{"formula": "Ba6AgAu3", "sg": "P2_1/m", "xc": "r2SCAN meta-GGA", "N(E_F) [per eV per atom]": 0.64}